Simulation summary

zirconium sulfide Zr2S3 [P-31c] / r²SCAN / 400–700 nm absorption cross section per volume of a sphere in water in the small-particle limit 18 μm²/μm³ / 700–1350 nm absorption cross section per volume of a sphere in water in the small-particle limit 11 μm²/μm³
strontium nickel bismuth antimonide SrNi2BiSb [P21/m] / r²SCAN / 3d orbital population per Ni atom (occupied states) 9.0 / mean energy of the filled nickel 3d states measured from the Fermi level -1.59 eV / 6s orbital population per Bi atom (occupied states) 1.8 / mean energy of the filled bismuth 6s states measured from the Fermi level -11.32 eV / 6p orbital population per Bi atom (occupied states) 3.6 / mean energy of the filled bismuth 6p states measured from the Fermi level -3.45 eV
Sr8Y [I4/mmm] / r²SCAN / shear modulus 6.3 GPa / elastic modulus (E) 16.3 GPa / Poisson ratio 0.30 / density 2.75 g/cm^3 / bulk modulus under hydrostatic loading 13.5 GPa / A^U 9.1
La2C2O [C2/c] / r²SCAN / zz component of the O electric-field-gradient tensor in its principal axis system 1.71 ×10²¹ V/m² / electric field gradient asymmetry η at the oxygen nucleus 0.12 / magnitude of the O quadrupole coupling constant 1.06 MHz / highest ν_NQR(O) 0.316 MHz
Ca6Cr2N6H [R-3] / r²SCAN / mean atomic spin moment of chromium including its induced spin density 1.03 μB
Sr2CuO2Cl [R-3m] / r²SCAN / B0 56 GPa
La-Mg-Ga compound LaMgGa3 [I-4m2] / r²SCAN / 4p orbital population per Ga atom (occupied states) 2.4 / mean energy of the filled gallium 4p states measured from the Fermi level -3.10 eV
C4H8ClN [P21/c] / r2SCAN + SOC / spin-orbit-induced spin splitting in the valence band 0.00 meV / spin-splitting parameter α of the valence band 0.00 eV Å / spin-splitting energy ΔE (CB) 0.00 meV / spin-splitting strength α in the conduction band 0.00 eV Å